First-principles data

formula; system; theory; nearest nonbonded approach of adsorbate O to surface O [Å]; largest O-O bond length change upon adsorption [Å]
O₃ adsorption on the bare alpha-quartz SiO₂(0001) slab capped by siloxane bridges; coverage 0.70 per nm², intact; r2SCAN+rVV10; 2.93; 0.001